## bare W(110) surface, reaction [S]* + AlCl3 → Cl* + [S]AlCl2* at a full inhibitor layer of butanethiol (bound by BuSH → C4H9* + S* + ½ H2; 2.7 per nm²), 1.48 nm² of surface per supercell
r2SCAN+rVV10 results
remark: an unconfirmed saddle
Bader charge of the reacting W atom at the transition state: 0.30 e
Bader charge of the reacting S atom at the transition state: -1.20 e
Bader charge of the reacting Al atom at the transition state: 2.40 e
Bader charge of the reacting Cl atom at the transition state: -0.72 e

## gaseous InI, name: indium monoiodide
ωB97M-V//ωB97X-D3(BJ) results
remark: not checked against measurements; the ion may have a lower form
adiabatic IP: 8.75 eV

## Cl⁺ fragment ion production via e⁻ + PtCl₂ → PtCl + Cl⁺ + 2e⁻ in the gas phase
ωB97M-V//ωB97X-D3(BJ) results
remark: not checked against measurements
thermochemical reaction threshold ΔE(0 K): 16.32 eV

## Cl substituting for Si at the coincidence interface of tetragonal MoSi2(110) with Si-terminated 3C-SiC(111), on the most open Si position, 1 solute per 0.71 nm², 4:9 surface-cell ratio, 0.1° in-plane rotation, SiC under -2% and -2.3% strain
DFT-r2SCAN results
remark: not checked against measurements; an idealized interface, with no sites tried inside the SiC
energy of the segregated solute minus that of the solute on a substitutional site in bulk MoSi₂: -1.97 eV

## diamond cubic Si (space group Fd-3m), S on Si's site next to interstitial Cl, net spin 0 μB at charge +1 and 1 μB at charge 0
DFT-HSE06 results
remark: it has rearranged away from the named sites; one vibration describes it poorly; from an extrapolated curve; such values missed their lab check
electron–phonon coupling strength (Huang–Rhys factor) in charge state 0, from the geometry of charge state +1: 21

## Cu_Al at the Σ5 (310)[001] STGB of CsCl-type IrAl, 1 solute atom per 0.85 nm²
RPBE results
remark: not checked against measurements
Rice-Wang change in work of separation per solute atom, solute at its most stable site on either fracture surface (negative if embrittling): 0.49 eV

## Pt/InSe monolayer with one upper-face Se monovacancy (one Pt atom, no substrate)
RPBE on r2SCAN+rVV10 geometries results
remark: the same calculation in r2SCAN+rVV10 missed its lab check
E_ads at the most favorable site, referenced to the isolated atom, positive for binding: 5.86 eV
transition-state energy for penetration relative to the free atom: -2.77 eV

## antipolar orthorhombic (Pbca) ZrO₂ doped with 12.5 cat.% Bi, charge-compensated by oxygen vacancies on 3.12% of the O sites, zero stress, one Zr₂₈Bi₄O₆₂ special quasirandom structure (SQS)
r2SCAN+rVV10 results
remark: not checked against measurements
minimum pseudocubic lattice parameter: 5.084 Å
intermediate axis length of the pseudocubic unit cell: 5.155 Å
longest edge of the pseudocubic cell: 5.298 Å

## clean RuAl(110), O atom (in C5CrO5; bonded to C, and to Ru of the surface; one of 2 alike) of reacted Cr(CO)6 (split into C5CrO5 (on Al and Ru) and CO (on Al and Ru)), at a coverage of 1.00/nm²
r2SCAN ΔSCF on r2SCAN+rVV10 geometries results
remark: not checked against measurements; other products may be lower
ΔBE(O 1s) vs. O bonded to C in Cr(CO)₆(g) (adsorbate-free surface work function Φ added): -4.43 eV
initial-state contribution to the O 1s core-level shift relative to O bonded to C in gas-phase Cr(CO)₆, with the work function of the adsorbate-free surface added: -1.25 eV
final-state effect on the O 1s core-electron binding energy shift from O bonded to C in gaseous Cr(CO)₆, with energy scales aligned by adding the adsorbate-free surface's work function: -3.18 eV

## gas-phase reaction CF4 → CF3 + F
a collision-limit estimate on CCSD(T)//PBE0-D3(BJ) results
remark: not checked against measurements
log10 of the upper limit to the high-pressure-limit rate constant (s⁻¹) at 200 °C: -41.2
log10 of the upper limit to the high-pressure-limit rate constant (s⁻¹) at 300 °C: -30.8
log10 of the upper limit to the high-pressure-limit rate constant (s⁻¹) at 400 °C: -23.5

## Ca-Tl compound Ca₃Tl₅ (space group No. 63), geometry optimized at the r²SCAN level, axis convention b < a < c
DFT-r2SCAN results
Sharvin conductance per unit area through the (111) plane: 0.285 ×10¹⁵ S/m²

## rutile TiO2 with 2 Al for Ti and 1 O vacancy in 16 formula units, lowest arrangement found, (110) film strained 50% of the way to the lattice of MoO2, space group Cm, the ideal rutile cell's axes a ≤ b, single domain at 0 K and fixed strain
r2SCAN+rVV10 with PBEsol's Born charges and ε∞ results
remark: this method missed its lab check; the rutile cell can't hold a distortion that may lower it; for one orientation of the dopants; the cell is polar, so this may be a frozen ferroelectric's response; undoped rutile TiO2 comes out much too soft
mean zero-frequency dielectric permittivity ε(0): 128
static dielectric constant perpendicular to the film: 60.3
static dielectric constant ε0 in the a direction: 103
static relative permittivity along the b axis: 103
εc(0): 178

## Al₀.₂₅Ga₀.₇₅N(0001) with an overlayer of Al₂O₃, Ga atom (bonded to 3 N at 1.87 to 1.90 Å; 2.2 Å from the defect's centre; 1.3 Å into the Al0.25Ga0.75N from the interface at the Ga face (0001) of Al0.25Ga0.75N) at an O vacancy (charge +2; 0.8 Å into the amorphous Al2O3 from the interface at the Ga face (0001) of Al0.25Ga0.75N) in a stack
HSE06 ΔSCF results
remark: atoms' shifts narrowly missed their lab check; one small model of the interface; the glass has partly ordered
Ga 2p binding energy shift with respect to the same atom without the defect: 1.65 eV

## (110) CuCl surface, reaction Cu* + Cl* + CH3COOH(g) → Cu(CH3COO)* + HCl(g) at a top Cu atom (originally bonded to 3 Cl), periodic surface cell, 1.60 nm² in area
RPBE//r2SCAN+rVV10 results
remark: not checked against measurements; the whole slab distorted, so it may not be the real surface
reaction energy of the ligand's uptake: 0.91 eV

## gas-phase DEA reaction SnF₃I + e⁻ → SnF₃ + I⁻
r2SCAN-D4//ωB97X-D3(BJ) results
remark: not checked against measurements
thermochemical reaction threshold ΔE(0 K): -0.59 eV

## Hf2CuSi4 (space group Cmcm), r2SCAN structure, axes c < a < b
PBEsol + Boltzmann transport with a constant mean free path results
remark: the same calculation in r2SCAN missed its lab check; a component's sign depends on the scattering that is assumed; so anisotropic that a polycrystal's value can lie far from the mean
weak-field ordinary Hall coefficient at 295 K with the magnetic field along the a axis: 10.3 ×10⁻¹⁰ m³/C
ordinary low-field Hall coefficient RH for B ∥ b at 295 K (negative for electrons): 0.176 ×10⁻¹⁰ m³/C
normal Hall coefficient at 295 K in a weak magnetic field parallel to c (negative for n-type conduction): 6.79 ×10⁻¹⁰ m³/C
ordinary Hall coefficient R0 in the weak-field limit at 295 K, averaged over directions (negative for electron-like carriers): 5.77 ×10⁻¹⁰ m³/C

## unsupported (010) nanosheet comprising 6 cationic layers of orthorhombic Pca21-HfO₂, P ∥ c, 3 H₂O(ads) per face, 26 Å² cell
r2SCAN+rVV10 results
remark: this method missed its lab check
E_surf (mean of both faces, relative to the crystal and free H2O at 0 K): -0.55 J/m2
average adsorption energy E_ads per H₂O molecule, referenced to the clean slab (negative if favourable): -1.578 eV

## pristine Ru(0001), surface Ru atom (bonded to H and 9 Ru; level with the adsorbate-free surface's top heavy atom; one of 3 alike) beside the adsorbed product of the step N2H4 → NHNH2* + H* (N2H4 dissociates at a bond to H), at a coverage of 0.99/nm²
PBEsol ΔSCF on r2SCAN+rVV10 geometries results
remark: the product may have lower forms
Fermi-referenced Ru 3d5/2 XPS binding energy calibrated to a single measured peak: 279.70 eV
Ru 3d5/2 BE shift from the substrate signal: -0.29 eV

## pseudomorphic Cu/Pd(110)
r2SCAN+rVV10 results
remark: this method missed its lab check on wetting; the program warned about an electronic state; the slab's magnetism may be an artefact
film growth energy per atom for ML 1 with unstrained bulk metal as the reference (negative sign = wetting): -0.23 eV
energy per atom to add ML 2, referenced to strain-free bulk metal: 0.21 eV
γ(1 ML/substrate) − γ(bare substrate), with μ_metal = E_bulk: -0.34 J/m2
first-layer binding energy per atom with respect to isolated gas-phase atoms (positive if bound): 4.36 eV
energy per atom to bury the first monolayer beneath the top substrate layer: 0.10 eV

## amorphous InGaZnO4 of low density (4.75 g/cm³), O atom (bonded to 2 Ga and 1 Zn at 1.82 to 1.99 Å), defect-free, quenched sample 3
r2SCAN with semicore states results
remark: such values missed their lab check; a learned potential made the glass
C_Q(¹⁷O): 4.92 MHz

## LaCo2B2 (space group I4/mmm), r2SCAN structure
PBEsol + Boltzmann transport with a constant relaxation time results
remark: the same calculation in r2SCAN missed its lab check on Hall coefficients for a constant mean free path
weak-field ordinary Hall coefficient at 295 K with the magnetic field along the a axis: -0.420 ×10⁻¹⁰ m³/C
normal Hall coefficient at 295 K in a weak magnetic field parallel to c (negative for n-type conduction): 3.90 ×10⁻¹⁰ m³/C
ordinary Hall coefficient R0 in the weak-field limit at 295 K, averaged over directions (negative for electron-like carriers): 1.02 ×10⁻¹⁰ m³/C

## alpha-aluminium oxide, Rh_{Al}, lowest-energy configuration for each charge state
DFT-HSE06 results
remark: the supercell may bias an open shell's anisotropy; not checked against measurements
lowest diagonal component of the elastic dipole tensor in its principal axes, for charge state +1 and a Fermi level at the valence band edge (positive if it swells the crystal): 5.8 eV
elastic dipole tensor, middle principal component, q = +1, EF at VBM, positive if the defect expands the lattice: 5.8 eV
maximum principal elastic dipole, charge +1, EF − E_VBM = 0 (positive for expansion): 13.1 eV

## an isolated pair of neutral O and Cs atoms, lowest electronic state found, the interaction energy over the bare nuclei's repulsion
scalar-relativistic r2SCAN results
remark: not checked against measurements
screening function φ(1.8 Å): -0.000587
screening function φ(2 Å): -0.000963

## gaseous Sn(vinyl)3⁺, singlet, cation of: trivinyltin
ωB97X-D3(BJ) results
tin–carbon distance (centre to ligand): 2.070 Å
θ_C-Sn-C: 120 deg